DFT results

Formula; Symmetry; System; Theory; Remark; γ_surf [J/m²]
InAl2N3; #36; (100) face; r²SCAN; -; 2.0
Hf2InN; #194; (20-21) face; r²SCAN; -; 1.6
Cu27Se16; #3; (101) face; r²SCAN; perhaps lowered by a distortion; 0.3
BeGaAlSiN4; #82; (102) face; r²SCAN; -; 2.5
LuMnB2; Pnma; (101) surface; r²SCAN; -; 1.9
PtGe2O6; #60; (130) face; r²SCAN; -; 1.4
Ag2BiBrF4; #12; (201) face; r²SCAN; -; 0.3
CaRh2ZnP; #129; (100) face; r²SCAN; -; 1.3
CuMg(OH)3; #19; (111) face; r²SCAN+U+rVV10; -; 0.7
chalcopyrite magnesium germanium diarsenide; -; (102) face; r²SCAN; -; 0.7
Ag3Ga2(AsO4)3; #230; (110) face; r²SCAN; -; 1.3
InGaTeO6; #163; (10-10) face; r²SCAN; -; 1.3
CaCdBe2F8; #82; (001) face; r²SCAN; -; 0.5
Co5Ge; #67; (112) face; r²SCAN; -; 1.7
lanthanum orthovanadate; #64; (100) face; r²SCAN; -; 0.5
Gd2Hf2O7; Fd-3m; (111) surface; r²SCAN; -; 1.2